Computed values

- NaLi3CuAgSb2 in Pmm2, (101) surface: r2SCAN+rVV10 (remark: may be polar) E_surf 0.59 J/m²
- orthorhombic NaTlS in #62, (100)-oriented surface: GGA-PBEsol E_surf 0.26 J/m²
- YNiAlSi in Cmcm, (131) surface, no spin: r²SCAN E_surf 1.42 J/m²
- double perovskite Cs2AgGaBr6, (311)-oriented surface: r2SCAN+rVV10 (remark: perhaps lowered by a distortion) E_surf 0.25 J/m²
- hexagonal LiScMo3O8 in #186, (0001)-oriented surface: r2SCAN+U (remark: may be polar) E_surf 1.66 J/m²
- RbPbAt3 in R3c, (11-23) surface: r2SCAN+rVV10 E_surf 0.20 J/m²
- AcBeSi in P63/mmc, (10-12) surface: r²SCAN E_surf 1.05 J/m²
- hexagonal CaAl3 in #194, (20-23)-oriented surface: r²SCAN E_surf 0.92 J/m²
- tetragonal AgCu2TaSe4 in #111, (100)-oriented surface: r²SCAN E_surf 0.42 J/m²
- cubic Mg4P6N12Te in #217, (110)-oriented surface: r²SCAN E_surf 1.94 J/m²
- SrLa3Mn4Sn4 in Pm, (10-1) surface: r²SCAN E_surf 0.83 J/m²
- rhombohedral CdAlGe3Si3AsS in #160, (10-17)-oriented surface: r²SCAN (remark: may be polar) E_surf 1.11 J/m²
- orthorhombic Sc2NbC3 in #71, (121)-oriented surface: r²SCAN E_surf 1.68 J/m²
- monoclinic Sc2S3 in #12, (10-1)-oriented surface: r²SCAN E_surf 0.44 J/m²
- cubic Sr2Ge in #225, (111)-oriented surface: r²SCAN E_surf 0.44 J/m²
- orthorhombic Pd19Pt2Au6O30 in #71, (100)-oriented surface: r²SCAN E_surf 0.13 J/m²